Simulation summary

| Formula | Space group | Case | Method | Remark | Result |
|---|---|---|---|---|---|
| TS of the protolysis RhCl3(g) + PH3(g) → Rh(PH2)Cl2(g) + HCl(g) | - | on the triplet potential energy surface | ωB97X-D3(BJ) | - | bond-breaking Rh···Cl distance 2.51 Å; MBO of the breaking Rh–Cl bond 0.58; bond-breaking H···P distance 1.72 Å; MBO of the breaking H–P bond 0.43; Rh-P distance (forming bond) 2.22 Å; Mayer bond order of the forming Rh-P bond 1.08 |
| homogeneous gas reaction in which Ni(CH3)Cl and Al(CH3)3 swap ligands to yield Ni(CH3)2 and Al(CH3)2Cl | - | - | PW6B95-D3(BJ)//ωB97X-D3(BJ) | not checked against measurements; a ground state's spin is unsure | reaction enthalpy ΔHr (298 K) -2.7 kJ/mol |
| zinc-blende SiGe | F-43m | tungsten at an interstitial site (W_i), an ordered alloy, charge +1, spin 1/2, about C3v symmetry, nucleus: Ge with 4 Si at 2.40 to 2.52 Å and 1 W at 2.79 Å, 2.79 Å from the atom with the most spin, mean of 3 alike | PBEsol on HSE06 geometries | sensitive to the k-mesh; the isotropic part lacks core polarization | isotropic ⁷³Ge hyperfine constant -0.84 MHz; anisotropic ⁷³Ge hyperfine coupling constant b (A∥ = a + 2b) -2.39 MHz |
| loss of one H atom from adsorbed CH3CH2I to the Mo(110) surface, leaving CH3CHI* and H*, at a N(CH3)2 precoverage of 4.5 per nm² | - | cell cross-section 1.12 nm^2 | harmonic transition-state theory on optB88-vdW//rev-vdW-DF2 | the same calculation in rev-vdW-DF2 missed its lab check on clean surfaces' barriers; the program warned about an electronic state; the layer rearranges into a higher form than its reference, and a lower one may exist; may be too fast, as any rise to the separated fragments isn't counted; a reactant or product has no intact minimum; further bonds break past the saddle | decadic logarithm of the forward rate coefficient in s⁻¹ at 200 °C -8.6; decadic logarithm of the forward rate coefficient in s⁻¹ at 300 °C -5.0; decadic logarithm of the forward rate coefficient in s⁻¹ at 400 °C -2.6 |